First-principles data

With DFT (LDA), we obtain for the Ti3Al7 (110) surface [C2/m] (slab thickness = 15.0 Å) an electronic DOS in a window of about ±0.2 eV centered on the Fermi energy of 0.513 states/eV per atom.
Calculations on Sc4CoNi3 [P4/mmm] with hybrid DFT (HSE06) yield an electronic DOS in a window of about ±0.2 eV centered on the Fermi energy of 0.404 states/eV per atom, a spin polarization near the Fermi level of 14.34 % and a highest spin moment of any atom of 1.463 Bohr magnetons.
Calculations on a (101)-oriented film of Ti3Ir2Pt (thickness ≈ 11 Å, indexed as {301} in the underlying tetragonal cell) with hybrid DFT (HSE06) yield an electronic DOS in a window of about ±0.2 eV centered on the Fermi energy of 0.502 states/eV per atom.
With optB88-vdW, we obtain for Mg4PtSi2 [R-3m] an electronic DOS in a window of about ±0.2 eV centered on the Fermi energy of 0.366 states/eV per atom.
Calculations on the (100) surface of La2Rh2Pd [Immm] (9.1 Å film) with vdW-DF2 yield an electronic DOS in a window of about ±0.2 eV centered on the Fermi energy of 0.675 states/eV per atom.
With WC, we obtain for Pd5Sn [C2/m] an electronic DOS in a window of about ±0.2 eV centered on the Fermi energy of 0.747 states/eV per atom.
Calculations on the Ti5NiGa4 (101) surface [P4/mmm] (slab thickness = 11.0 Å) with r²SCAN+rVV10 (remark: doubtful) yield an electronic DOS in a window of about ±0.2 eV centered on the Fermi energy of 0.648 states/eV per atom, a spin polarization near the Fermi level of 8.09 % and a highest spin moment of any atom of 1.417 Bohr magnetons.
With hybrid DFT (HSE06), we obtain for CoPt2Pd [P4/mmm] an electronic DOS in a window of about ±0.2 eV centered on the Fermi energy of 0.364 states/eV per atom, a spin polarization near the Fermi level of -13.93 % and a highest spin moment of any atom of 2.424 Bohr magnetons.
Calculations on TaWMo2 [Imm2] with DFT-PBEsol yield an electronic DOS in a window of about ±0.2 eV centered on the Fermi energy of 0.430 states/eV per atom, a ⟨vF⟩ of 7.515 10⁵ m/s, a Voigt–Reuss–Hill shear modulus of 123.0 GPa, a VRH Young's modulus of 321.1 GPa, a νH of 0.305 and a vL (polycrystal) of 5.493 km s⁻¹.
With hybrid DFT (HSE06), we obtain for PdNiCu4 [P4/mmm] an electronic DOS in a window of about ±0.2 eV centered on the Fermi energy of 0.311 states/eV per atom.
With DFT (r2SCAN), we obtain for the Zr6SnBi2 (10-10) surface [P-62m] (slab thickness = 20.0 Å) an electronic DOS in a window of about ±0.2 eV centered on the Fermi energy of 0.670 states/eV per atom.
Calculations on LaPdPb [P-62m] with r²SCAN+rVV10 yield an electronic DOS in a window of about ±0.2 eV centered on the Fermi energy of 0.318 states/eV per atom.